First-principles data

Hg2PO3F in Ibam; r²SCAN; mean atoms-in-molecules (AIM) charge on Hg 0.68 e; mean atoms-in-molecules (AIM) charge on P 3.87 e; mean atoms-in-molecules (AIM) charge on O -1.46 e; mean atoms-in-molecules (AIM) charge on F -0.85 e